DFT results

Q: What does DFT (r2SCAN) give for Hf2N2O (I4/mmm) (remark: doubtful)?
A: The c lattice constant is 10.85 angstrom.

Task: estimate the hybrid DFT (HSE06) result for monoclinic Cu1 Ga2 Li1 S2 Se2 (C2, monoclinic) ((010) biaxial strain, ε = +2.4%).
Answer: computed minimum direct band gap 2.443 eV, ΔE vs. the undeformed cell 4.833 meV per atom and mean in-plane stress (negative in compression) 1.491 GPa

Q: What does hybrid DFT (HSE06) give for trigonal Cd1 Cl6 In1 Tl1 (P312, trigonal)?
A: The computed band gap E_g is 4.41 eV.

Q: What does hybrid DFT (HSE06) give for Ag3AuS2 (R-3m)?
A: The ΔH_f is -0.16 eV per atom.

Task: estimate the BEEF-vdW result for L12 Pt3Ga.
Answer: computed band gap E_g 0.00 eV

Task: estimate the HSE06@PBE result for rocksalt sodium bromide (uniaxial strain ∥ [110]: +1%).
Answer: computed minimum direct band gap 5.263 eV
As measured, unstrained NaBr (NaCl structure, Fm-3m) has a band gap of 7.5 eV (approximate value).

Q: What does PET-OMat-S (machine-learned potential) give for AgSb2Sn (P4mm) (remark: without LO-TO splitting)?
A: The top zone-centre optical mode is 99 cm^-1.

Q: What does SevenNet-l3i5 (machine-learned potential) give for trigonal Co3 Mg1 Mn6 O16 (P3m1, trigonal) (remark: not the ground state)?
A: The polycrystalline transverse sound velocity is 3.058 km/s and the elastic Debye temperature θ_D is 464.0 K.

Q: What does DFT (r2SCAN) give for Sn2Ge3 (Imm2)?
A: The crystal density is 5.474 g/cc, the average distance from each atom to its closest neighbor is 2.582 angstrom, the cell length a is 4.260 angstrom, the lattice parameter b is 4.275 angstrom, the c lattice constant is 30.34 angstrom and the mean separation ⟨d⟩ between germanium and its 4 closest neighbors is 2.583 angstrom.

Task: estimate the SevenNet-0 (machine-learned potential) result for tetragonal Al2 Ge1 Mg1 N4 (I-42m, tetragonal) (+3% (100) biaxial strain, out-of-plane dimension fixed).
Answer: ΔE vs. the undeformed cell 22.65 meV per atom and mean in-plane stress (negative in compression) 10.14 GPa

Task: estimate the hybrid DFT (HSE06) result for KCd2InSe4 (I-42m) (+3% biaxial strain in the (001) plane) (remark: doubtful: it relaxed to a cell whose proportions differ from the given one's by over 8%).
Answer: volume 31.4 A^3/atom

Task: estimate the MACE-MPA-0 (machine-learned potential) result for Hf3ZrO2S2 (P3m1).
Answer: bulk elastic modulus 180 GPa